Relaxed structures from a DFT study of interstitial Na at the intrinsic stacking fault on (111) in AlN (F-43m)

They can include metastable forms, forms that only their symmetry keeps from distorting, and reference structures, such as a clean host or a free molecule. Many lattices were held, and may come from another functional. Learned potentials proposed many of the starting structures, and made any amorphous part.

A periodic cell with the fault and a point defect at one site (132 Al, 132 N and 1 Na atoms, charge +1), relaxed in r2SCAN:
265
Lattice="9.2651 -5.3492 0 0 10.6984 0 0 0 27.6933" pbc="T T T"
Al 4.633 -2.673 0.035
Al 7.721 -2.675 0.035
Al 3.088 0.001 0.037
Al 6.178 0 0.035
Al 1.544 2.675 0.037
Al 4.632 2.675 0.037
Al 7.72 2.674 0.035
Al 0.001 5.349 0.035
Al 6.175 5.349 0.035
Al 9.264 5.349 0.035
Al 3.088 5.351 0.035
Al 1.543 8.025 0.035
N 4.632 -2.673 1.922
N 7.721 -2.675 1.922
N -0.001 0 1.922
N 3.088 0.001 1.924
N 6.177 0 1.922
N 1.544 2.675 1.923
N 4.632 2.675 1.924
N 7.72 2.675 1.922
N 0 5.35 1.922
N 6.176 5.35 1.922
N 3.088 5.35 1.922
N 1.544 8.025 1.922
Al 6.176 -3.565 2.55
Al 7.721 -0.891 2.549
Al 7.72 4.458 2.55
Al 0 7.133 2.55
Al 3.088 7.134 2.55
Al 1.543 -0.891 2.551
Al 4.633 -0.891 2.55
Al 0 1.783 2.55
Al 3.088 1.784 2.552
Al 6.176 1.783 2.55
Al 1.544 4.459 2.55
Al 4.632 4.459 2.551
N 6.176 -3.565 4.439
N 1.543 -0.89 4.44
N 4.632 -0.89 4.44
N 7.721 -0.891 4.439
N 0 1.783 4.44
N 3.088 1.784 4.441
N 6.176 1.784 4.44
N 1.544 4.459 4.44
N 4.632 4.459 4.44
N 7.72 4.458 4.439
N 0 7.133 4.439
N 3.088 7.134 4.439
Al 7.72 -4.457 5.063
Al 3.088 -1.781 5.063
Al 6.177 -1.782 5.062
Al 1.544 0.893 5.064
Al 4.632 0.892 5.064
Al 7.721 0.892 5.062
Al 0 3.567 5.063
Al 3.088 3.567 5.064
Al 6.176 3.567 5.063
Al 1.544 6.242 5.063
Al 4.632 6.242 5.063
Al -0.001 8.916 5.063
N 7.72 -4.457 6.955
N 3.088 -1.781 6.956
N 6.177 -1.782 6.955
N 1.544 0.893 6.957
N 4.632 0.892 6.956
N 7.721 0.892 6.955
N 0 3.567 6.955
N 3.088 3.567 6.957
N 6.175 3.566 6.956
N 1.544 6.242 6.955
N 4.632 6.242 6.955
N -0.001 8.916 6.955
Al 4.632 -2.673 7.574
Al 7.721 -2.674 7.574
Al 0 0.001 7.575
Al 3.088 0.001 7.577
Al 6.177 0.001 7.575
Al 1.544 2.675 7.577
Al 4.632 2.675 7.577
Al 7.72 2.675 7.574
Al 0 5.35 7.574
Al 6.176 5.35 7.574
Al 3.088 5.35 7.575
Al 1.544 8.025 7.574
N 4.632 -2.673 9.469
N 7.721 -2.674 9.469
N 0 0.001 9.47
N 3.088 0.002 9.474
N 6.176 0.001 9.47
N 1.544 2.675 9.474
N 4.632 2.675 9.474
N 7.72 2.675 9.469
N 0 5.35 9.469
N 3.088 5.35 9.47
N 6.176 5.35 9.469
N 1.544 8.025 9.469
Al 6.176 -3.565 10.085
Al 9.264 -3.566 10.088
Al 1.543 -0.891 10.088
Al 4.633 -0.891 10.087
Al 7.721 -0.891 10.085
Al 3.088 1.784 10.093
Al 6.177 1.784 10.088
Al 1.544 4.459 10.087
Al 4.632 4.459 10.088
Al 7.72 4.458 10.085
Al 0 7.133 10.085
Al 3.088 7.133 10.085
N 6.177 -3.566 11.983
N 9.263 -3.566 11.987
N 4.634 -0.893 11.987
N 7.721 -0.891 11.982
N 3.088 1.783 11.997
N 6.179 1.783 11.987
N 1.543 4.46 11.987
N 4.633 4.46 11.987
N 7.721 4.458 11.982
N 0 7.133 11.983
N 3.088 7.133 11.982
N 1.543 9.805 11.987
Al 6.18 -1.785 12.599
Al 9.262 -1.781 12.597
Al 1.538 0.889 12.599
Al 4.638 0.889 12.599
Al 7.725 0.89 12.599
Al 3.088 3.573 12.599
Al 6.179 3.568 12.597
Al 9.261 3.564 12.599
Al 1.544 6.246 12.599
Al 4.633 6.246 12.599
Al 7.717 6.239 12.599
Al 3.088 8.913 12.597
N 6.183 -1.787 14.489
N 9.26 -1.78 14.487
N 1.533 0.885 14.492
N 4.644 0.885 14.492
N 7.728 0.888 14.489
N 3.088 3.579 14.492
N 6.182 3.569 14.487
N 9.259 3.562 14.489
N 1.544 6.248 14.489
N 4.633 6.248 14.489
N 7.714 6.238 14.489
N 3.088 8.909 14.487
Al 3.089 1.783 15.049
Al 6.177 -3.566 15.102
Al 9.25 -3.56 15.079
Al 4.635 -0.908 15.079
Al 7.718 -0.89 15.102
Al 6.193 1.789 15.079
Al 1.531 4.468 15.079
Al 4.645 4.468 15.079
Al 7.724 4.459 15.103
Al 0 7.132 15.102
Al 3.088 7.129 15.103
Al 1.541 9.79 15.079
N 3.089 1.782 16.917
N 6.177 -3.567 16.995
N 9.228 -3.555 16.976
N 4.641 -0.93 16.976
N 7.716 -0.889 16.998
N 6.214 1.794 16.976
N 1.516 4.483 16.976
N 4.661 4.483 16.976
N 7.726 4.46 16.998
N 0 7.132 16.995
N 3.089 7.125 16.998
N 1.536 9.768 16.976
Al 1.437 0.829 17.51
Al 4.74 0.829 17.509
Al 3.089 3.689 17.509
Al 6.189 -1.799 17.618
Al 9.254 -1.778 17.611
Al 7.741 0.888 17.618
Al 6.188 3.572 17.611
Al 9.253 3.55 17.618
Al 7.702 6.237 17.618
Al 1.537 6.258 17.618
Al 4.64 6.258 17.618
Al 3.089 8.902 17.611
Na 3.089 1.782 18.889
N 6.179 -1.792 19.515
N 9.231 -1.764 19.514
N 1.48 0.853 19.546
N 4.697 0.853 19.547
N 7.729 0.894 19.515
N 3.089 3.64 19.547
N 6.211 3.585 19.514
N 1.538 6.245 19.515
N 4.639 6.245 19.515
N 7.713 6.243 19.515
N -0.001 8.907 19.515
N 3.089 8.875 19.514
Al 7.705 -2.682 20.154
Al 3.089 -0.129 20.248
Al 6.217 -0.024 20.171
Al 9.263 0.016 20.154
Al 1.434 2.738 20.248
Al 4.744 2.738 20.248
Al 7.738 2.667 20.154
Al 9.225 5.325 20.171
Al 3.089 5.394 20.171
Al 6.18 5.365 20.154
Al 1.531 8.012 20.154
Al 4.647 8.012 20.154
N 4.635 -2.672 22.044
N 7.723 -2.679 22.044
N 7.719 2.67 22.044
N 0.004 5.349 22.044
N 6.173 5.349 22.045
N 1.542 8.027 22.044
N 3.089 -0.013 22.091
N 6.188 -0.007 22.059
N 1.534 2.68 22.091
N 4.643 2.68 22.091
N 9.254 5.342 22.059
N 3.089 5.361 22.059
Al 6.177 -3.567 22.686
Al 9.25 -3.578 22.705
Al 4.65 -0.9 22.705
Al 7.731 -0.898 22.691
Al 3.089 1.782 22.704
Al 6.192 1.771 22.705
Al 1.546 4.476 22.705
Al 4.631 4.476 22.705
Al 7.711 4.451 22.691
Al 0 7.132 22.686
Al 3.088 7.143 22.691
Al 1.527 9.798 22.705
N 6.177 -3.566 24.57
N 9.262 -3.57 24.582
N 4.637 -0.893 24.583
N 7.726 -0.895 24.574
N 3.088 1.783 24.582
N 6.18 1.78 24.583
N 1.546 4.462 24.582
N 4.631 4.462 24.583
N 7.716 4.455 24.574
N 0 7.132 24.57
N 3.088 7.138 24.574
N 1.54 9.805 24.583
Al 3.088 -1.781 25.214
Al 6.182 -1.785 25.212
Al 1.543 0.89 25.216
Al 4.634 0.89 25.216
Al 7.725 0.888 25.212
Al 0.002 3.565 25.214
Al 3.088 3.568 25.216
Al 6.174 3.565 25.214
Al 9.26 3.564 25.212
Al 1.545 6.246 25.212
Al 4.632 6.246 25.212
Al 7.717 6.237 25.212
N 3.088 -1.782 27.098
N 6.178 -1.784 27.096
N 1.544 0.891 27.099
N 4.633 0.892 27.099
N 7.722 0.891 27.096
N 0.001 3.566 27.097
N 3.088 3.567 27.099
N 6.175 3.566 27.098
N 9.263 3.566 27.096
N 1.544 6.243 27.096
N 4.632 6.243 27.096
N 7.719 6.24 27.096

A periodic cell with the fault and a point defect at one site (132 Al, 132 N and 1 Na atoms, charge +1), relaxed in r2SCAN:
265
Lattice="9.2651 -5.3492 0 0 10.6984 0 0 0 27.6933" pbc="T T T"
Al 4.633 -2.673 0.016
Al 7.721 -2.673 0.016
Al 0 0.001 0.015
Al 3.089 0.001 0.015
Al 6.177 0.001 0.016
Al 1.545 2.676 0.015
Al 4.633 2.676 0.016
Al 7.721 2.676 0.016
Al 0 5.35 0.016
Al 3.089 5.35 0.016
Al 6.177 5.351 0.016
Al 1.545 8.025 0.016
N 4.633 -2.673 1.91
N 7.721 -2.673 1.909
N 0 0.001 1.908
N 3.089 0.001 1.909
N 6.177 0.001 1.91
N 1.545 2.676 1.909
N 4.633 2.676 1.91
N 7.721 2.676 1.91
N 0 5.35 1.91
N 3.089 5.35 1.91
N 6.177 5.351 1.909
N 1.544 8.025 1.909
Al 6.177 -3.565 2.531
Al 1.544 -0.89 2.529
Al 4.633 -0.89 2.531
Al 7.721 -0.891 2.531
Al 0 1.784 2.529
Al 3.089 1.784 2.531
Al 6.177 1.784 2.531
Al 1.545 4.459 2.531
Al 4.633 4.459 2.531
Al 7.722 4.459 2.529
Al 0 7.133 2.531
Al 3.089 7.133 2.531
N 6.176 -3.565 4.428
N 1.544 -0.89 4.425
N 4.633 -0.891 4.428
N 7.721 -0.891 4.428
N 0 1.783 4.425
N 3.089 1.784 4.428
N 6.177 1.784 4.428
N 1.545 4.458 4.428
N 4.633 4.458 4.428
N 7.722 4.459 4.425
N 0 7.132 4.428
N 3.088 7.133 4.428
Al 7.721 -4.457 5.044
Al 3.087 -1.782 5.043
Al 6.177 -1.782 5.046
Al 1.544 0.892 5.044
Al 4.633 0.892 5.046
Al 7.721 0.892 5.046
Al 0 3.564 5.043
Al 3.089 3.567 5.046
Al 6.179 3.568 5.042
Al 1.545 6.241 5.046
Al 4.632 6.241 5.046
Al 0 8.916 5.044
N 7.722 -4.457 6.943
N 3.083 -1.78 6.941
N 6.176 -1.783 6.947
N 1.544 0.892 6.943
N 4.634 0.893 6.947
N 7.722 0.891 6.947
N 0 3.561 6.941
N 3.09 3.567 6.947
N 6.182 3.57 6.941
N 1.544 6.24 6.947
N 4.632 6.242 6.947
N 0 8.916 6.943
Al 4.625 -2.67 7.553
Al 7.721 -2.676 7.557
Al 0 0 7.557
Al 3.087 0.002 7.557
Al 6.177 0 7.564
Al 1.545 2.673 7.557
Al 4.641 2.68 7.553
Al 7.723 2.676 7.557
Al 0 5.34 7.553
Al 3.089 5.349 7.564
Al 6.179 5.351 7.557
Al 1.543 8.025 7.557
N 4.61 -2.661 9.451
N 7.716 -2.681 9.463
N 0 0 9.46
N 3.085 0.008 9.463
N 6.177 0.001 9.468
N 1.549 2.668 9.463
N 4.655 2.688 9.451
N 7.73 2.674 9.463
N 0 5.324 9.451
N 3.089 5.35 9.468
N 6.181 5.357 9.463
N 1.536 8.024 9.463
Al 6.148 -3.549 10.041
Al 3.118 1.8 10.041
Al 0 7.099 10.041
Al 1.542 -0.889 10.073
Al 4.626 -0.883 10.08
Al 7.718 -0.901 10.08
Al 0 1.78 10.073
Al 6.187 1.785 10.08
Al 1.548 4.448 10.08
Al 4.64 4.466 10.08
Al 7.724 4.46 10.073
Al 3.078 7.135 10.08
N 6.082 -3.51 11.938
N 3.184 1.839 11.938
N 0.001 7.023 11.938
N 1.529 -0.882 11.991
N 4.614 -0.869 11.983
N 7.712 -0.918 11.983
N 0.001 1.766 11.991
N 6.205 1.79 11.984
N 1.553 4.431 11.983
N 4.652 4.48 11.983
N 7.737 4.468 11.991
N 3.061 7.139 11.984
Al 7.557 -4.362 12.52
Al 1.709 0.987 12.52
Al 0.001 8.727 12.52
Al 3.082 -1.779 12.615
Al 6.147 -1.753 12.613
Al 4.674 0.904 12.613
Al 7.711 0.851 12.613
Al 0 3.56 12.616
Al 3.119 3.596 12.613
Al 6.184 3.571 12.615
Al 1.555 6.2 12.613
Al 4.592 6.253 12.613
Na 0 0.001 13.459
N 7.689 -4.439 14.49
N 3.104 -1.791 14.501
N 6.174 -1.779 14.495
N 1.576 0.91 14.49
N 4.636 0.893 14.495
N 7.719 0.888 14.495
N 0 3.585 14.502
N 3.091 3.57 14.495
N 6.161 3.558 14.501
N 1.546 6.238 14.495
N 4.629 6.242 14.495
N 0 8.879 14.49
Al 6.157 -3.554 15.138
Al 4.639 -0.888 15.129
Al 7.715 -0.887 15.129
Al 3.108 1.795 15.137
Al 6.176 1.776 15.129
Al 1.551 4.462 15.129
Al 4.626 4.461 15.129
Al 0 7.11 15.138
Al 3.089 7.126 15.129
Al 1.601 -0.924 15.178
Al 0 1.85 15.178
Al 7.664 4.425 15.178
N 6.174 -3.565 17.012
N 1.547 -0.893 17.028
N 4.632 -0.891 17.008
N 7.72 -0.892 17.008
N 0 1.787 17.028
N 3.09 1.784 17.011
N 6.177 1.783 17.008
N 1.545 4.457 17.008
N 4.632 4.458 17.008
N 7.718 4.456 17.028
N 0 7.13 17.012
N 3.088 7.132 17.008
Al 7.715 -4.454 17.649
Al 3.098 -1.789 17.649
Al 6.176 -1.781 17.64
Al 1.55 0.895 17.649
Al 4.634 0.891 17.64
Al 7.719 0.891 17.64
Al 0 3.578 17.649
Al 3.088 3.568 17.64
Al 6.167 3.56 17.649
Al 1.546 6.24 17.64
Al 4.631 6.24 17.64
Al 0 8.908 17.649
N 7.72 -4.458 19.528
N 3.09 -1.785 19.529
N 6.177 -1.783 19.524
N 1.545 0.892 19.528
N 4.632 0.891 19.524
N 7.72 0.892 19.524
N 0 3.569 19.529
N 3.088 3.566 19.524
N 6.174 3.564 19.528
N 1.544 6.241 19.524
N 4.632 6.24 19.524
N 0 8.914 19.528
Al 4.635 -2.676 20.163
Al 7.72 -2.673 20.163
Al 0 0 20.164
Al 3.09 -0.001 20.163
Al 6.177 0 20.16
Al 1.544 2.676 20.163
Al 4.63 2.673 20.163
Al 7.72 2.673 20.163
Al 3.088 5.349 20.16
Al 6.175 5.348 20.163
Al 0 5.352 20.163
Al 1.545 8.023 20.163
N 4.634 -2.676 22.048
N 7.721 -2.675 22.048
N 0 0 22.049
N 3.089 -0.001 22.048
N 6.177 0 22.046
N 1.544 2.675 22.048
N 4.632 2.674 22.047
N 7.721 2.674 22.048
N 3.088 5.349 22.046
N 6.177 5.349 22.048
N 0 5.35 22.047
N 1.545 8.023 22.048
Al 6.178 -3.567 22.68
Al 1.545 -0.892 22.68
Al 4.633 -0.892 22.68
Al 7.721 -0.891 22.679
Al 0 1.783 22.68
Al 3.088 1.783 22.68
Al 6.176 1.783 22.68
Al 1.544 4.458 22.679
Al 4.632 4.457 22.679
Al 7.721 4.457 22.68
Al 0 7.133 22.68
Al 3.089 7.132 22.68
N 6.177 -3.566 24.568
N 1.545 -0.892 24.568
N 4.633 -0.891 24.567
N 7.721 -0.891 24.567
N 0 1.783 24.567
N 3.089 1.783 24.568
N 6.177 1.783 24.567
N 1.544 4.458 24.567
N 4.633 4.458 24.567
N 7.721 4.458 24.568
N 0 7.133 24.567
N 3.089 7.132 24.567
Al 7.721 -4.458 25.195
Al 3.089 -1.783 25.195
Al 6.177 -1.783 25.195
Al 1.545 0.892 25.195
Al 4.633 0.892 25.195
Al 7.721 0.892 25.195
Al 0 3.566 25.195
Al 3.088 3.566 25.195
Al 6.177 3.566 25.195
Al 1.544 6.241 25.195
Al 4.633 6.241 25.195
Al 0 8.915 25.195
N 7.721 -4.456 27.085
N 3.089 -1.782 27.085
N 6.177 -1.782 27.085
N 1.545 0.893 27.085
N 4.633 0.893 27.085
N 7.721 0.893 27.085
N 0 3.567 27.085
N 3.089 3.568 27.085
N 6.177 3.567 27.085
N 1.544 6.242 27.085
N 4.633 6.242 27.085
N 0 8.916 27.085

A periodic cell with the fault and a point defect at one site (132 Al, 132 N and 1 Na atoms, charge +1), relaxed in r2SCAN:
265
Lattice="9.2651 -5.3492 0 0 10.6984 0 0 0 27.6933" pbc="T T T"
Al 4.636 -2.677 0.028
Al 7.721 -2.673 0.03
Al 3.089 -0.002 0.03
Al 6.176 -0.001 0.024
Al 1.542 2.676 0.03
Al 4.628 2.672 0.028
Al 7.718 2.674 0.03
Al 3.088 5.349 0.024
Al 6.175 5.347 0.03
Al -0.001 5.353 0.028
Al 1.545 8.023 0.03
Al -0.001 10.698 0.033
N 4.634 -2.676 1.917
N 7.721 -2.674 1.918
N 0 0 1.921
N 3.089 -0.001 1.918
N 6.176 0 1.914
N 1.543 2.675 1.918
N 4.63 2.673 1.917
N 7.72 2.674 1.918
N 3.088 5.349 1.914
N 6.176 5.348 1.918
N 0 5.351 1.917
N 1.545 8.023 1.918
Al 6.178 -3.567 2.546
Al 1.544 -0.892 2.546
Al 4.633 -0.893 2.544
Al 7.721 -0.891 2.544
Al 0 1.783 2.546
Al 3.087 1.782 2.546
Al 6.175 1.782 2.544
Al 1.544 4.459 2.544
Al 4.631 4.457 2.544
Al 7.72 4.457 2.546
Al 0 7.133 2.546
Al 3.089 7.131 2.544
N 6.178 -3.567 4.436
N 1.545 -0.892 4.437
N 4.633 -0.892 4.435
N 7.721 -0.891 4.435
N 0 1.783 4.437
N 3.088 1.782 4.436
N 6.176 1.783 4.435
N 1.544 4.458 4.435
N 4.632 4.457 4.435
N 7.721 4.457 4.437
N 0 7.133 4.436
N 3.09 7.132 4.435
Al 7.722 -4.458 5.06
Al 3.089 -1.784 5.059
Al 6.178 -1.783 5.058
Al 1.544 0.891 5.06
Al 4.632 0.891 5.058
Al 7.721 0.892 5.058
Al 0 3.567 5.059
Al 3.088 3.566 5.058
Al 6.176 3.566 5.059
Al 1.545 6.241 5.058
Al 4.633 6.24 5.058
Al 0 8.916 5.06
N 7.723 -4.458 6.954
N 3.09 -1.783 6.953
N 6.179 -1.783 6.952
N 1.544 0.891 6.954
N 4.632 0.891 6.952
N 7.721 0.893 6.952
N 0.001 3.567 6.953
N 3.088 3.566 6.952
N 6.177 3.566 6.953
N 1.545 6.242 6.952
N 4.635 6.24 6.952
N 0.001 8.916 6.954
Al 4.635 -2.675 7.57
Al 7.723 -2.675 7.573
Al 0.001 0 7.576
Al 3.088 0 7.573
Al 6.178 0 7.569
Al 1.544 2.674 7.573
Al 4.632 2.674 7.57
Al 7.722 2.676 7.572
Al 3.089 5.349 7.569
Al 6.179 5.349 7.572
Al 0.001 5.351 7.57
Al 1.545 8.025 7.572
N 4.636 -2.675 9.467
N 7.723 -2.676 9.47
N 0.001 0 9.475
N 3.087 0 9.47
N 6.177 0 9.465
N 1.543 2.674 9.47
N 4.631 2.674 9.467
N 7.722 2.677 9.47
N 3.089 5.35 9.465
N 6.18 5.349 9.47
N 0.001 5.352 9.467
N 1.545 8.026 9.47
Al 6.179 -3.567 10.086
Al 1.544 -0.891 10.092
Al 4.633 -0.892 10.08
Al 7.722 -0.891 10.08
Al 0.001 1.783 10.092
Al 3.088 1.783 10.086
Al 6.177 1.784 10.08
Al 1.544 4.458 10.08
Al 4.634 4.457 10.08
Al 7.722 4.459 10.092
Al 0.001 7.134 10.086
Al 3.09 7.133 10.08
N 6.178 -3.566 11.989
N 1.543 -0.89 11.996
N 4.631 -0.891 11.977
N 7.722 -0.893 11.977
N 0 1.781 11.996
N 3.088 1.784 11.989
N 6.178 1.786 11.977
N 1.544 4.456 11.978
N 4.635 4.458 11.977
N 7.723 4.459 11.997
N 0.001 7.133 11.989
N 3.088 7.135 11.977
Al 7.719 -4.456 12.609
Al 3.091 -1.783 12.599
Al 6.176 -1.777 12.59
Al 1.547 0.893 12.609
Al 4.639 0.891 12.59
Al 7.717 0.888 12.59
Al 0 3.569 12.599
Al 3.09 3.572 12.59
Al 6.175 3.566 12.599
Al 1.549 6.237 12.59
Al 4.627 6.24 12.59
Al 0 8.913 12.609
N 7.71 -4.451 14.512
N 3.089 -1.783 14.491
N 6.169 -1.771 14.477
N 1.555 0.899 14.512
N 4.646 0.893 14.477
N 7.714 0.88 14.477
N 0 3.568 14.491
N 3.096 3.578 14.477
N 6.176 3.566 14.491
N 1.551 6.229 14.477
N 4.619 6.242 14.477
N 0 8.903 14.512
Al 6.143 -3.546 15.057
Al 1.55 -0.894 15.098
Al 4.629 -0.883 15.095
Al 7.716 -0.898 15.095
Al 0 1.791 15.098
Al 3.122 1.803 15.057
Al 6.185 1.783 15.095
Al 1.549 4.451 15.095
Al 4.636 4.466 15.095
Al 7.715 4.455 15.097
Al 0 7.094 15.057
Al 3.079 7.132 15.095
N 6.067 -3.503 16.949
N 3.196 1.846 16.949
N -0.001 7.007 16.949
N 1.538 -0.888 16.995
N 4.613 -0.866 16.99
N 7.708 -0.92 16.99
N -0.001 1.777 16.995
N 6.208 1.787 16.99
N 1.556 4.429 16.99
N 4.651 4.484 16.99
N 7.726 4.461 16.995
N 3.056 7.136 16.99
Al 7.538 -4.351 17.518
Al 1.726 0.997 17.519
Al -0.001 8.705 17.518
Al 3.085 -1.781 17.617
Al 6.143 -1.747 17.616
Al 7.706 0.845 17.616
Al 4.679 0.903 17.617
Al -0.001 3.564 17.617
Al 3.121 3.602 17.617
Al 6.179 3.568 17.617
Al 1.557 6.195 17.617
Al 4.584 6.253 17.616
Na 9.264 -5.349 18.279
N 7.714 -4.455 19.516
N 3.088 -1.783 19.51
N 6.172 -1.781 19.507
N 9.264 -1.782 19.51
N 1.548 0.895 19.516
N 4.635 0.894 19.507
N 7.72 0.887 19.507
N 3.091 3.568 19.507
N 6.175 3.566 19.51
N 9.264 3.561 19.516
N 1.542 6.237 19.507
N 4.628 6.243 19.507
Al 4.63 -2.674 20.149
Al 9.264 -0.001 20.148
Al 4.633 2.675 20.149
Al 7.717 -2.665 20.151
Al 3.096 -0.002 20.151
Al 6.176 0 20.151
Al 1.545 2.684 20.151
Al 7.713 2.668 20.15
Al 3.087 5.349 20.151
Al 6.166 5.347 20.15
Al 1.55 8.017 20.15
Al 9.264 -5.349 20.393
N 4.634 -2.676 22.037
N 7.724 -2.675 22.042
N 3.084 -0.004 22.042
N 6.175 0 22.037
N 9.264 0.003 22.037
N 1.538 2.674 22.042
N 4.628 2.673 22.037
N 7.717 2.678 22.042
N 3.087 5.349 22.037
N 6.178 5.345 22.042
N 1.545 8.027 22.042
N 9.263 5.349 22.181
Al 9.264 -3.533 22.725
Al 4.635 -0.895 22.678
Al 7.72 -0.887 22.677
Al 3.086 1.782 22.679
Al 6.171 1.781 22.678
Al 9.264 1.784 22.679
Al 7.691 4.441 22.726
Al 1.542 4.462 22.678
Al 4.627 4.454 22.678
Al 3.092 7.13 22.678
Al 6.176 7.131 22.679
Al 1.571 9.79 22.725
N 9.264 -3.557 24.595
N 4.633 -0.894 24.564
N 7.721 -0.889 24.564
N 3.084 1.781 24.565
N 6.173 1.782 24.564
N 9.264 1.786 24.564
N 1.542 4.46 24.564
N 4.629 4.455 24.564
N 7.711 4.452 24.595
N 3.09 7.131 24.564
N 6.178 7.13 24.564
N 1.551 9.802 24.595
Al 6.178 -1.784 25.199
Al 9.264 -1.773 25.212
Al 1.545 0.892 25.214
Al 4.63 0.889 25.199
Al 7.719 0.894 25.199
Al 3.084 3.565 25.199
Al 6.166 3.56 25.212
Al 9.264 3.563 25.214
Al 1.544 6.243 25.199
Al 4.633 6.238 25.199
Al 7.717 6.242 25.214
Al 3.097 8.909 25.212
N 7.719 -4.458 27.097
N 3.092 -1.786 27.095
N 6.178 -1.784 27.086
N 1.544 0.891 27.097
N 4.63 0.89 27.086
N 7.719 0.893 27.086
N -0.001 3.571 27.095
N 3.085 3.565 27.086
N 6.171 3.563 27.095
N 1.544 6.242 27.086
N 4.633 6.239 27.086
N -0.001 8.914 27.097
